First-principles data

Compound; Symmetry; Case; Theory; Bulk modulus K [GPa]; measured
H₄CaMgO₄; C2/m, monoclinic; -; LDA+U; 60; -
KMgSb (potassium magnesium antimonide); P4/nmm, tetragonal; same cell size and shape as KMgBi; PBEsol; 18; -
Li2NbBiO6; R3; -; SevenNet-0 (machine-learned potential); 64; -
CdO (cadmium oxide); F4̄3m, cubic; -; WC; 109; CdO (Fm-3m): bulk modulus = 140 GPa